Crystal  Symmetry  Case  Method  Remark  Result
Hg$_3$GeO$_4$  P1, no. 1  -1.5% (100) biaxial strain  r2SCAN+D3(BJ)  -  ΔE vs. the undeformed cell 2.738 meV per atom; average in-plane stress (tensile positive) -1.468 GPa
beta-gallium selenide  P6$_3$/mmc, no. 194  under uniaxial strain of -2% in the [11$\bar{2}$0] direction  MACE-MPA-0+D3(BJ) (machine-learned potential)  -  ΔE vs. the undeformed cell 2.677 meV per atom; uniaxial stress (tension positive) -1.779 GPa
ScTaO4  P21  +1.5% shear strain between [100] and [010]  CHGNet 0.3.0 (machine-learned potential)  -  ΔE vs. the undeformed cell 0.743 meV per atom; shear stress 1.431 GPa
NaBa$_2$O$_6$At  Fm$\bar{3}$m, no. 225  under uniaxial strain of -2.4% in the [001] direction  PET-MAD-S 1.6 (machine-learned potential)  -  ΔE vs. the undeformed cell 4.257 meV per atom; uniaxial stress (tension positive) -3.943 GPa
Mg4SiGe3P2As6  P1  -1.5% uniaxial strain along [001]  PET-OMat-S (machine-learned potential)  -  ΔE vs. the undeformed cell 1.295 meV per atom; uniaxial stress (tension positive) -1.111 GPa
Zr$_3$NbTi$_2$Ge$_4$  Amm2, no. 38  +0.8% (100) biaxial strain  PET-MAD-S 1.6 (machine-learned potential)  -  ΔE vs. the undeformed cell 1.707 meV per atom; average in-plane stress (tensile positive) 1.878 GPa
InAl$_4$P$_4$Sb  R3m, no. 160  +1% (0001) biaxial strain  GGA-PBEsol  -  ΔE vs. the undeformed cell 2.171 meV per atom; average in-plane stress (tensile positive) 1.511 GPa
GeBiSbTe4  Cm, #8  (100)-plane biaxial strain: -3.6%  rev-vdW-DF2  -  ΔE vs. the undeformed cell 20.45 meV per atom; average in-plane stress (tensile positive) -2.739 GPa
ST12 germanium  -  ε$_{biax}$ = +3% in the (100) plane, all other strains zero  GFN1-xTB (tight binding)  -  ΔE vs. the undeformed cell 15.86 meV per atom; average in-plane stress (tensile positive) 3.492 GPa
WMo2Ni2  I4mm  -1.6% uniaxial strain along [001]  PET-MAD-S 1.6 (machine-learned potential)  -  ΔE vs. the undeformed cell 3.985 meV per atom; uniaxial stress (tension positive) -5.899 GPa
zirconium triselenide  P2$_1$/m, no. 11  [010]–[100] shear strain: +0.75%  r2SCAN+D3(BJ)  -  ΔE vs. the undeformed cell 0.113 meV per atom; shear stress 0.198 GPa
Ba$_3$SrNb$_2$O$_9$  P$\bar{3}$m1, no. 164  under uniaxial strain of +1.2% in the [11$\bar{2}$0] direction  GGA-PBEsol  -  ΔE vs. the undeformed cell 0.956 meV per atom; uniaxial stress (tension positive) 1.767 GPa
Sr$_4$Ga$_6$O$_{12}$S  I$\bar{4}$3m, no. 217  +1.5% (001) biaxial strain  PET-OMat-S (machine-learned potential)  -  ΔE vs. the undeformed cell 1.485 meV per atom; average in-plane stress (tensile positive) 0.947 GPa
HfTiRh6  P4/mmm  -2.4% biaxial strain in the (001) plane  r²SCAN  doubtful  ΔE vs. the undeformed cell 20.57 meV per atom
Zn$_8$S$_5$Se$_2$Te  P3m1, no. 156  +0.75% (0001) biaxial strain  PET-OMAD-S (machine-learned potential)  -  ΔE vs. the undeformed cell 1.002 meV per atom; average in-plane stress (tensile positive) 1.006 GPa
Cr$_8$Ir  I4/mmm, no. 139  under uniaxial strain of +3% in the [001] direction  PET-OMat-S (machine-learned potential)  -  ΔE vs. the undeformed cell 10.09 meV per atom; uniaxial stress (tension positive) 8.618 GPa
MnCo$_5$Tl$_6$  Cmmm, no. 65  +2% (001) biaxial strain  r²SCAN  doubtful  ΔE vs. the undeformed cell 3.697 meV per atom; average in-plane stress (tensile positive) 1.625 GPa
PuCo$_2$Si$_2$  Fmmm, no. 69  uniaxial [100] strain of +2.25%, laterally clamped  MACE-MPA-0 (machine-learned potential)  -  ΔE vs. the undeformed cell 4.584 meV per atom; uniaxial stress (tension positive) 4.236 GPa
YLuO3  Pnma  +3% biaxial strain in the (100) plane  MACE-MPA-0 (machine-learned potential)  -  ΔE vs. the undeformed cell 18.39 meV per atom; average in-plane stress (tensile positive) 6.943 GPa
10H-zinc sulfide  P6$_3$mc, no. 186  [11$\bar{2}$0]–[1$\bar{1}$00] shear strain: +0.75%  r²SCAN  -  ΔE vs. the undeformed cell 0.105 meV per atom; shear stress 0.259 GPa
Cd$_3$CaO$_4$  Cmmm, no. 65  +0.5% (001) biaxial strain  MS-B86bl  -  ΔE vs. the undeformed cell 0.370 meV per atom; average in-plane stress (tensile positive) 0.972 GPa
HgZn$_3$S$_2$Se$_2$  R3m, no. 160  +1% (0001) biaxial strain  MACE-MPA-0 (machine-learned potential)  -  ΔE vs. the undeformed cell 1.418 meV per atom; average in-plane stress (tensile positive) 0.956 GPa
PtPd$_2$Al  Fmmm, no. 69  under uniaxial strain of -2% in the [100] direction  MACE-MPA-0 (machine-learned potential)  -  ΔE vs. the undeformed cell 1.409 meV per atom; uniaxial stress (tension positive) -1.475 GPa
GaAl4N2P3  R3m  -0.8% biaxial strain in the (10-10) plane  PET-MAD-S 1.6 (machine-learned potential)  -  ΔE vs. the undeformed cell 1.511 meV per atom; average in-plane stress (tensile positive) -1.864 GPa